ωB97M-V//ωB97X-D3(BJ) predicts that the gas-phase dissociation Mg(OMe)⁻ → Mg + OCH3⁻ (remark: not checked against measurements) has a dissociation energy at 0 K of 2.02 eV.
r2SCAN+rVV10 gives the reaction [C2H5O]* + MoO2Cl2 → Cl* + [C2H5O]MoO2Cl at a full inhibitor layer of ethanol (bound by EtOH + OH* → C2H5O* + H2O; 3.4 per nm²) on a-WO$_3$ surface (4.1 OH nm⁻²) representing the native oxide of tungsten (supercell area of 1.46 nm²) (remark: not checked against measurements; from a constrained structure, not a true saddle; one patch of a glass that a learned potential made; the products lie above the transition state) a transition-state energy (relative to the separated reactants) of 1.32 eV.